First-principles data

monoclinic HfO2(010) sandwiched between Mo(110) electrodes, Mo atom (bonded to 1 O at 2.23 Å, 9 Mo at 2.65 to 3.32 Å and 1 Al at 2.71 Å; bonded to the added Al; in the electrode's outer plane) at Al on Mo's site (in the electrode's outer plane) in a stack by r2SCAN ΔSCF (remark: atoms' shifts narrowly missed their lab check; one small model of the interface) => Mo 3d CLS vs. the same atom with the defect absent -0.16 eV
molybdenite (molybdenum(IV) sulfide) (space group #194), Re substitutional on Mo next to a Se substitutional on S, 2H polytype, at the measured lattice, charge +1, atom: Mo with 5 S at 2.40 Å and 1 Se at 2.52 Å, 2.5 Å from the defect by r2SCAN ΔSCF (remark: such values missed their lab check, which had only other elements) => change in molybdenum 3d binding energy from its perfect-crystal value 0.40 eV, initial-state component of the molybdenum 3d XPS chemical shift, referenced to the defect-free host 0.41 eV, final-state contribution to the Mo 3d core-level shift relative to the perfect crystal -0.01 eV